When hydrolysis of the Si–N bond in the silicon nitride cluster model Si(NH2)2F-NHSiH3 by water in aqueous solution (in neat water with 6 additional explicit waters, associative route) is calculated with LC-ωPBE-D3(BJ)/SMD//B3LYP-D4 (remark: this method missed its lab check; ωB97M-V's Si-N barriers are far below those from measured etch rates), the ΔG‡(25 °C, largest rise from reactants or any earlier minimum) is 55.9 kJ/mol and the decadic logarithm of the Eyring–Polanyi rate per bond in s⁻¹ at 25 °C in neat water is 3.0.
When zirconium diffusing interstitially in diamond cubic Si (path: the lowest for long-range travel, charge +1) is calculated with DFT (PBEsol) (remark: a change of spin could lower the barrier; the same calculation in r2SCAN missed its lab check), the pressure derivative of the migration barrier, dE_m/dP is 6.8 Å^3, the biaxial strain sensitivity of the activation energy for migration, (001) plane, tension positive, signed minimum over orientations is -52 meV/%, the biaxial strain sensitivity of the activation energy for migration, (001) plane, tension positive, signed maximum over orientations is -38 meV/%, the lower limit over orientations of the slope of hopping barrier versus tensile strain, uniaxial loading along [110] is -91 meV/% and the max. dE_m/dε over orientations (uniaxial stress ∥ [110], tensile ε > 0) is 56 meV/%.
We ran HSE06-D3(BJ)//r2SCAN+rVV10 on the reaction O-H* + Hf(NEtMe)4 → O-Hf(NEtMe)3* + HNEtMe (Hf(NEtMe)4 = tetrakis(ethylmethylamido)hafnium) at a full inhibitor layer of acetylacetone (enol) (bound by Hacac + OH* → C5H7O2* + H2O; 3.3 per nm²) on a-HfO2 slab with 6.7 surface OH per nm² (1.19 nm² supercell) (remark: not checked against measurements; a surface atom is drawn up, over an unknown barrier; an unconfirmed saddle; crowded by its periodic images; one patch of a glass that a learned potential made) and found that its activation energy Ea referenced to the adsorbed state is 2.14 eV.
We ran r2SCAN-D4//ωB97X-D3(BJ) on gaseous GeH2FCl (name: chlorofluorogermane) (remark: this method's mean absolute error is over its lab check's limit) and found that its VIE is 11.41 eV.
When the gas-phase dissociative electron attachment e⁻ + SiMe(CF3) → Si(CF3)⁻ + CH3 is calculated with B2GP-PLYP-D3(BJ)//ωB97X-D3(BJ) (remark: not checked against measurements), the 0 K thermochemical limit for the reaction is 1.37 eV.
We ran r2SCAN meta-GGA on the 10 O atoms (those within 4 Å of the defect) at an O vacancy holding one H (charge -1; as H on metal; the missing O was bonded to 2 In and 1 Zn; nearest metals In at 2.1 Å, In at 2.1 Å, Zn at 2.2 Å, Zn at 2.7 Å and Zn at 3.6 Å) in amorphous InGaZnO4 with a low mass density of 4.75 g cm⁻³ (remark: not checked against measurements; a learned potential made the glass; metals trap two of the electrons, and in HSE06 such forms are almost never as stable as charge +1; without the cell's charged background, about 0.2 eV higher per unit of positive charge) and found that its mean initial-state chemical shift in O 1s binding energy with respect to the same sites in the defect-free host is -0.17 eV.
When the fluorine-silicon pair (F(O)–Si(Hf)) in HfZrO4 in Pc (polar orthorhombic polymorph, (001) planes occupied alternately by hafnium and zirconium, defect of net charge +1 at the oxygen position 2.04 to 2.13 Å from 2 Hf and 2.17 Å from 1 Zr) is calculated with r2SCAN meta-GGA (remark: such values missed their lab check, which had only other elements; the frozen core may make Hf's shifts 10 to 20% too large), the defect-induced change in the 4f binding energy of one hafnium atom 3.2 Å from the center of the defect (initial-state model, relative to the perfect crystal) is 0.32 eV.
We ran transition-state theory on r2SCAN+rVV10 on trimethylgallium adsorbed on a full inhibitor layer of aniline (bound by aniline → C6H6N* + ½ H2; 2.6 per nm²) on bare Mo(110) (1.54 nm² cell, gas at 10 Pa) (remark: not checked against measurements; with estimated vibrations) and found that its log10 of the equilibrium site occupancy (fraction of sites) by the intact molecule at 250 °C, neglecting reactions is -6.0.